DFT results

Calculations on a single Zn interstitial in amorphous sp² BN (q = 0, average of the lowest-energy sites of the cells) with PBEsol on r2SCAN geometries (remark: not checked against measurements; the glass is a bond-switching model; the glass settled further in some cells) yield a solution energy (against bulk Zn) of -0.23 eV and a solution energy (against a free Zn atom) of -1.82 eV.
Calculations on interstitial Y in a-SiCN:H with 39 at.% H (q = +2, midgap Fermi level, mean over the most stable site in each supercell) with PBEsol on r2SCAN geometries (remark: not checked against measurements; the glass is a bond-switching model; charge or spin leaves the guest in some cells; the glass settled further in some cells) yield a solution energy (against bulk Y) of 1.47 eV and a solution energy (against a free Y atom) of -3.14 eV.
With r²SCAN, we obtain for an extra K atom in amorphous Ta2O5 (charge +1, Fermi level at mid-gap, mean over cells' lowest sites) (remark: not checked against measurements; a learned potential made the glass) a solution energy (against bulk K) of -3.35 eV and a solution energy (against a free K atom) of -4.20 eV.
With r2SCAN+rVV10 on r2SCAN geometries, we obtain for interstitial Co in a-SiCN:H with 39 at.% H (q = -1, midgap Fermi level, mean over the most stable site in each supercell) (remark: not checked against measurements; the glass is a bond-switching model) a solution energy (against bulk Co) of 2.37 eV and a solution energy (against a free Co atom) of -2.52 eV.
Calculations on a Ru atom occupying a C lattice site (RuC) in Ta2C [P-3m1] (chemical-potential range limited by precipitation of the pure elements or by vacancies forming spontaneously, without other compounds as competing phases) with PBEsol on r2SCAN geometries (remark: not checked against measurements) yield a solution energy (Ta-rich, Ru from bulk Ru) of 5.06 eV and a solution energy (C-rich, Ru from bulk Ru) of 7.06 eV.
Calculations on one CO2 molecule in amorphous SiCN:H with a hydrogen content of 39 at.% (simulation cell Si36N22C28H54) (at the minimum-energy site of one simulation cell, centre 2.13 Å from the closest atom of the guest-free glass, closest contact C···H = 2.25 Å) with rev-vdW-DF2 on r2SCAN+rVV10 geometries (remark: not checked against measurements; the glass is a bond-switching model; for the intact gas, which may also react with the glass) yield a solution energy (from the free gas, negative if bound) of -0.28 eV.
With r2SCAN+rVV10, we obtain for one HCl molecule in amorphous SiO2 of low density (at one cell's lowest site, centred 3.21 Å from the nearest atom of the undisturbed glass, closest contact H to O 1.95 Å) (remark: not checked against measurements; the glass is a bond-switching model) a solution energy (from the free gas, negative if bound) of -0.40 eV and a zero-point correction to the solution energy of 0.05 eV.
With r2SCAN on r2SCAN+rVV10 geometries, we obtain for one Xe atom in amorphous Si36O75H6 cell representing SiO2 with one OH per six silicon atoms (at the minimum-energy site of one simulation cell, centre 3.24 Å from the closest atom of the guest-free glass, closest contact Xe···O = 3.29 Å) (remark: not checked against measurements; the glass is a bond-switching model) a solution energy (from the free gas, negative if bound) of 0.05 eV.